First-principles data

Formula, Symmetry, Theory, E_f [eV per atom]
ErY3Cu4Ge4, "P-3m1, no. 164", r2SCAN+rVV10, -0.76
SrLa2ZnO5, "Pbcm, no. 57", r²SCAN, -2.99